Computed values

Q: What does PET-OMat-S (machine-learned potential) give for Ni6FeMn (space group P4/mmm, #123)?
A: The volume per atom is 11.1 Å^3/atom.

Task: estimate the SevenNet-l3i5 (machine-learned potential) result for Eu2SeTe (space group R-3m) (+1.6% biaxial strain in the (0001) plane).
Answer: volume per atom 33.0 Å^3/atom